Calculated properties

With r2SCAN meta-GGA, we obtain for an ordered alloy with V on 1 of 16 Ru sites in Ru (P63/mmc) (neutral Ru15V cell of symmetry P-6m2, in tension along [0001], other stresses relaxed) a true stress at 10.5% tensile strain of 42.0 GPa, a true stress at 11.1% tensile strain of 41.9 GPa, a true stress at 12.5% tensile strain of 41.2 GPa and a true stress at 15% tensile strain of 38.1 GPa.
Calculations on a V_O-C_O pair in baddeleyite-type hafnium oxide (3-fold Hf-coordinated O site (mean distance 2.08 Å) and 3-fold Hf-coordinated O site (mean distance 2.08 Å), total magnetic moment 1 μB for q = +3 and 0 μB for q = +2, metastable configuration for q = +2) with r2SCAN meta-GGA (remark: it has rearranged away from the named sites; one charge is never the lowest (negative U); the host also self-traps holes; such values missed their lab check) yield a photoluminescence linewidth at 0 K for recombination of a valence-band hole with the defect in charge state +2 of 0.51 eV.
Calculations on the gas-phase reaction e + Co(CF3)(CO)3 → CF3⁺ + Co(CO)3 + 2e with r2SCAN-D4//ωB97X-D3(BJ) (remark: not checked against measurements; the double hybrid and the other functionals disagree; a ground state's spin is unsure) yield a thermodynamic threshold (T = 0 K) of 11.11 eV.
Calculations on the reaction O-H* + TaCl5 → O-TaCl4* + HCl (first ligand exchange) on hydroxylated h-La2O3(0001) with 10.0 OH/nm² (surface cell area 1.20 nm²) with r2SCAN+rVV10 (remark: other bonds change too) yield a ΔE_ZPE of adsorption, prior to reaction of 0.01 eV.
With DD-r2SCAN, we obtain for Si on Hf's site next to a vacancy of O in HfZrO4 (Pc) (on the O site with 2 Hf + 2 Zr neighbours at a mean 2.19 Å, net spin 1 μB at charge +1 and 0 μB at charge 0, in a metastable form at charge 0) (remark: one charge is never the lowest (negative U)) a mass-weighted atomic displacement between the relaxed +1 and 0 charge states of 2.26 amu^½ Å and a maximum atomic displacement between charge states +1 and 0 of 0.11 Å.
With HSE06 hybrid DFT, we obtain for Mo_Al in α-alumina (#167) (charge +2, spin 1/2, about C1 symmetry, nucleus: O with 3 Al at 1.89 to 2.05 Å and 1 Mo at 1.93 Å, 1.93 Å from the atom with the most spin) a ¹⁷O A-tensor eigenvalue of smallest magnitude of 7.88 MHz, a ¹⁷O A-tensor eigenvalue of intermediate magnitude of 9.94 MHz, a ¹⁷O A-tensor eigenvalue of largest magnitude of -25.3 MHz and a core-polarization contribution to the ¹⁷O isotropic hyperfine coupling constant of 7.23 MHz.
With r2SCAN meta-GGA, we obtain for an O atom (bonded to 2 In and 1 Ga; to 1 In and 2 Ga without the defect; 1.51 Å from the defect) at an O vacancy (charge +2; the missing O was bonded to 1 In and 2 Ga; nearest metals Ga at 2.1 Å, In at 2.1 Å, Ga at 2.6 Å, Ga at 3.0 Å and In at 3.5 Å) in a-In–Ga–Zn–O with cation ratio In:Ga:Zn = 1:4:1 (remark: not checked against measurements; a learned potential made the glass; without the cell's charged background, about 0.2 eV higher per unit of positive charge; with the core hole its sign may differ) an O 1s XPS binding energy shift (initial-state approximation) referenced to the mean of all O sites in the defect-free film of -0.18 eV and a change in the atom's initial-state O 1s binding energy on introducing the defect of 0.04 eV.
Calculations on a C atom (in a molecule with no bond to the surface; bonded to 3 H and Si; C-Si 1.90 Å) of intact adsorbed SiMe4 on pristine surface of amorphous InGaZnO4 (coverage 0.86 × 10¹⁴ cm⁻²) with HSE06 ΔSCF on r2SCAN+rVV10 geometries (remark: its lab check passed, but had no case like this; one small patch, and a learned potential made the glass) yield a C 1s core-level binding energy (CLBE, from the surface's pre-adsorption vacuum level, aligned to one measured peak) of 290.36 eV.